Simulation summary

Crystal; Space group; Case; Theory; Remark; Result
4H-germanium carbide; -; biaxially strained by -1% in the (0001) plane; LDA+SOC; -; orientationally averaged effective hole mass (harmonic average) 0.472 m_e
GeSi2O6; C222; +3% biaxial strain in the (001) plane; DFT-r2SCAN; doubtful; orientationally averaged effective hole mass (harmonic average) 2.886 m_e
potassium aurate(III) (KAuO2); Cmcm; -2% uniaxial strain parallel to [001]; DFT-PBE; doubtful; "orientationally averaged effective hole mass (harmonic average) 2.835 m_e; strain energy Es 4.161 meV atom⁻¹"
CdO6Si2Sn; C2/c; biaxially strained by +1.2% in the (001) plane; DFT-r2SCAN; -; "orientationally averaged effective hole mass (harmonic average) 1.518 m_e; strain energy Es 1.764 meV atom⁻¹; mean in-plane stress (negative in compression) 2.062 GPa"
CdMnTe2; Cm; under uniaxial strain of +3% in the [100] direction, other dimensions fixed; DFT-PBE; doubtful; orientationally averaged effective hole mass (harmonic average) 0.303 m_e
BGaN4Sc2; Pm; -; DFT-PBE; -; orientationally averaged effective hole mass (harmonic average) 1.210 m_e
GeN2OSi; Cc; +2% uniaxial strain parallel to [100]; DFT-r2SCAN; doubtful; orientationally averaged effective hole mass (harmonic average) 3.402 m_e
CsCu2I3; Cmcm; -; DFT-PBEsol; -; orientationally averaged effective hole mass (harmonic average) 1.082 m_e
zirconium(IV) oxide (ZrO2); Pca21; biaxially strained by +2% in the (001) plane; DFT-r2SCAN; -; "orientationally averaged effective hole mass (harmonic average) 1.974 m_e; mean in-plane stress (negative in compression) 7.640 GPa"
O6SnSr2Zr; P4/mmm; -; optB88-vdW; doubtful; orientationally averaged effective hole mass (harmonic average) 1.348 m_e
h-BN; P63/mmc; +2% uniaxial strain along [0001]; non-SCC DFTB+LJ (tight binding); doubtful; orientationally averaged effective hole mass (harmonic average) 0.943 m_e
K2AgTaS4; Fddd; -; DFT-r2SCAN; -; orientationally averaged effective hole mass (harmonic average) 1.399 m_e
SnF2Br2; Cmmm; -2.4% biaxial strain in the (010) plane; r2SCAN+D3(BJ); doubtful; "orientationally averaged effective hole mass (harmonic average) 2.697 m_e; strain energy Es 13.71 meV atom⁻¹"
orthorhombic lanthanum dititanate; Cmc21; shear strain of +3.6% between the [010] and [100] directions; r2SCAN+SOC; doubtful; orientationally averaged effective hole mass (harmonic average) 4.149 m_e
zirconium orthogermanate (ZrGeO4); P-4m2; -; DFT-PBE; doubtful; orientationally averaged effective hole mass (harmonic average) 1.604 m_e
rutile zinc(II) fluoride; P42/mnm; -; DFT-PBE; doubtful; orientationally averaged effective hole mass (harmonic average) 3.393 m_e